{"compound": "Mg8Ru4AlIn3", "space_group": "Imm2, orthorhombic", "method": "DFT-r2SCAN", "density [g/cm³]": 5.341, "mean NN distance [Å]": 2.675, "unit-cell parameter a [Å]": 4.523, "length of lattice vector b [Å]": 16.82, "c [Å]": 7.928, "mean interatomic distance between indium and its 3 nearest neighbouring atoms [Å]": 2.655}
{"compound": "Zr6AuAg", "space_group": "I4/mmm, tetragonal", "system": "neutral missing Zr atom (next to 12 Zr), 32-atom host supercell", "method": "DFT-HSE06", "density of states within about 0.4 eV of the Fermi energy [states/eV per atom]": 0.778}
{"compound": "MoPt3(110) slab", "space_group": "Pmmm, orthorhombic", "system": "film thickness 6.8 Å", "method": "DFT-HSE06", "WF [eV]": 5.42}
{"compound": "AgInS2", "space_group": "Pmn2_1, orthorhombic", "method": "DFT-HSE06", "remark": "doubtful: it includes the strain energy of another functional's geometry", "heat of formation [eV per atom]": -0.47}